Computed values

bare TiN(100) surface, tricarbonyl(1,3-cyclohexadiene)ruthenium adsorbed on a full inhibitor layer of ethanol (bound by EtOH → C2H5O* + ½ H2; 6.7 per nm²), less one molecule per cell,, lateral cell area 1.78 nm², under 10 Pa of gas / transition-state theory on rev-vdW-DF2//r²SCAN+rVV10 (remark: not checked against measurements; with estimated vibrations) / log10 of the equilibrium fractional coverage by the intact molecule, ignoring reactions (250 °C): -9.6
bare Cu(111), reaction Hf(MeCp)2Me2 → C14H19Hf* + H* (by C-H scission; Hf(MeCp)2Me2 = dimethylbis(methylcyclopentadienyl)hafnium) at a full inhibitor layer of butanethiol (bound by BuSH → C4H9S* + ½ H2; 6.1 per nm²), 1.48 nm² cell, gas at 10 Pa / transition-state theory on r²SCAN+rVV10 (remark: not checked against measurements; a surface atom is drawn up, over an unknown barrier; from a constrained structure, not a true saddle; the final products' energy is unknown; with estimated vibrations) / log10 of the net rate per site in s⁻¹, ignoring competing reactions (150 °C): -43.5 / log10 of the net rate per site in s⁻¹, ignoring competing reactions (250 °C): -35.3 / log10 of the net rate per site in s⁻¹, ignoring competing reactions (350 °C): -29.7
bare Ru(0001) slab, bis(ethylcyclopentadienyl)ruthenium adsorbed on a full inhibitor layer of octylphosphonic acid (bound by OctPO3H2 → PC8H18O3* + ½ H2; 5.7 per nm²), surface cell area 1.57 nm² / r²SCAN+rVV10 / shortest distance from the molecule's H to an inhibitor's H: 2.22 Å / height of the precursor's Ru above the undisturbed layer's top heavy atom: 3.9 Å / net Bader charge of the adsorbed molecule: 0.01 e
amorphous SiO2 with 4.1 OH per nm², reaction O-H* + MoCl5 → O-MoCl4* + HCl at a full inhibitor layer of (dimethylamino)dimethyl(3,3,3-trifluoropropyl)silane (bound by SiMe2(C2H4CF3)(NMe2) + H* → SiC5H10F3* + C2H7N; 2.1 per nm²), 1.45 nm² cell, gas at 10 Pa / transition-state theory on HSE06-D3(BJ)//r²SCAN+rVV10 (remark: not checked against measurements; an unconfirmed saddle; one patch of a glass that a learned potential made; the slab has a lower form; with estimated vibrations) / Arrhenius activation energy of the reaction from the adsorbed state (400 °C): 1.13 eV / log10 of the rate constant of the reaction from the adsorbed state in s⁻¹ (400 °C): 3.7 / log10 of the reverse rate constant in s⁻¹ (400 °C): 11.2 / log10 of the reaction probability per collision (400 °C): -8.8
bare W(110) slab, dichlorobis(cyclopentadienyl)hafnium adsorbed on a full inhibitor layer of butanethiol (bound by BuSH → C4H9S* + ½ H2; 6.1 per nm²), less one molecule per cell,, lateral cell area 1.48 nm², under 10 Pa of gas / transition-state theory on optB88-vdW//r²SCAN+rVV10 (remark: not checked against measurements; the reference layer relaxed to a lower form; with estimated vibrations) / log10 of the equilibrium fractional coverage by the intact molecule, ignoring reactions (250 °C): -6.6
amorphous HfO2 with 6.7 OH per nm², reaction O-H* + Hf(NO3)4 → O-Hf(NO3)3* + HNO3 at a full inhibitor layer of bis(dimethylamino)dimethylsilane (bound by SiMe2(NMe2)2 + H* → SiC4H12N* + C2H7N; 1.7 per nm²), 1.19 nm² cell / HSE06-D3(BJ)//r²SCAN+rVV10 (remark: not checked against measurements; an unconfirmed saddle; one patch of a glass that a learned potential made) / transition-state energy (relative to the separated reactants): -0.84 eV / shift of the transition-state energy by the inhibitor (inhibited less uninhibited surface, each at its best site): 0.65 eV
bare Mo(110) slab, reaction Al(iBu)3 → Al(iBu)2* + iBu* (Al(iBu)3 = triisobutylaluminium) at a full inhibitor layer of aniline (bound by aniline → C6H6N* + ½ H2; 2.6 per nm²), less one molecule per cell,, surface cell area 1.54 nm² / r²SCAN+rVV10 / Bader charge of the reacting Mo atom at the transition state: 0.48 e / Bader charge of the reacting Al atom at the transition state: 1.66 e / Bader charge of the reacting C atom at the transition state: -0.37 e